{"compound": "monoclinic HfO2", "system": "H interstitial next to the H interstitial, spin-polarized, total moment 1 μB at charge state +1 and 0 μB at charge state 0, not the lowest-energy structure but a metastable one at charge state 0", "method": "HSE06 hybrid DFT", "remark": "one charge is never the lowest (negative U); a lower electronic state was found; the host also self-traps holes; such energies were too low in their lab check", "vertical emission energy for radiative hole capture at charge state 0 [eV]": 4.70}